Computed values

## amorphous InGaZnO4 of low density (5.53 g/cm³), Zn atom (bonded to 4 O at 1.94 to 2.04 Å) (the 3rd highest in coupling of 3 such), defect-free, quenched sample 1
r2SCAN meta-GGA results
remark: such values missed their lab check; a learned potential made the glass
⁶⁷Zn NQCC (C_Q): -23.6 MHz
EFG tensor asymmetry: 0.67